Simulation summary

A chlorine-on-selenium substitution in Cu₃NbSeTe₃ (space group R3m) (1 of 4 replaced) was studied in DFT-r2SCAN, where its lattice constant a equals 8.284 Å, its lattice constant c equals 10.34 Å, its mean distance from the doped site to its 4 nearest neighbours equals 2.607 Å and its change in volume per atom equals 0.194 %.